DFT results

Task: estimate the r2SCAN result for the CdSbAs(100) surface [No. 33].
Answer: surface formation energy 0.32 J m⁻²

Task: estimate the r2SCAN result for the TaMo2(11-20) surface [No. 164].
Answer: surface formation energy 3.00 J m⁻²

Task: estimate the r2SCAN result for the ordered Cd0.5Zn0.5I2(112) surface [No. 110].
Answer: surface formation energy 0.12 J m⁻²

Task: estimate the r2SCAN result for the (100) surface of NaAu3Hf2O6 [C2/m].
Answer: surface formation energy 0.79 J m⁻²

Task: estimate the r2SCAN+rVV10 result for the (011) surface of (BF3)(PF3) [P212121] (remark: perhaps lowered by a distortion).
Answer: surface formation energy 0.07 J m⁻²

Task: estimate the r2SCAN+rVV10 result for the YGe3(101) surface [No. 63].
Answer: surface formation energy 1.17 J m⁻²

Q: What does r2SCAN give for the SrIr2As2(100) surface [No. 129]?
A: The surface formation energy is 0.70 J m⁻².

Task: estimate the r2SCAN result for the Zr6RuSi2(20-21) surface [No. 189].
Answer: surface formation energy 1.83 J m⁻²

Task: estimate the r2SCAN result for the NaSrTaWO6(001) surface [No. 99].
Answer: surface formation energy 1.17 J m⁻²

Task: estimate the r2SCAN result for the Pd2AgZn(210) surface [No. 139].
Answer: surface formation energy 1.42 J m⁻²

Task: estimate the r2SCAN+rVV10 result for the Li5Sr3Si4(11-20) surface [No. 174].
Answer: surface formation energy 0.38 J m⁻²

Q: What does r2SCAN give for the Cd2ZnAlSi2As5S(1-20) surface [No. 1]?
A: The surface formation energy is 0.58 J m⁻².